{"formula": "Nb2PtNi", "sg": "P4/mmm", "case": "Zn substituting for Ni, 1 in 8", "xc": "hybrid DFT (HSE06)", "D(E) averaged from about 0.4 eV below to about 0.4 eV above EF [states/eV per atom]": 0.494}
{"formula": "MnBaS2O8", "sg": "P321", "xc": "DFT (r2SCAN)", "largest local spin magnetic moment μ_spin [μB]": 4.444}